First-principles data

Task: estimate the PBE result for Ti₃C₂ [R3m, no. 160] (+1% biaxial strain in the (0001) plane).
Answer: volume 12.4 Å³ per atom

Q: What does PBEsol give for NiAs-type molybdenum mononitride (+4.5% shear strain between [0001] and [11-20])?
A: The mean distance to the closest neighbouring atom is 2.117 Å, the smallest first-neighbour distance of nitrogen is 2.117 Å and the longest N bond length in the first coordination shell is 2.200 Å.